Computed values

Rb2Cu2TiS4 (space group P42/mcm), +1% biaxial strain in the (001) plane | DFT-PBEsol | electron effective mass m* 0.86 mₑ
Ge2ZrSnO6 (space group Pm) | DFT-PBEsol | electron effective mass m* 1.41 mₑ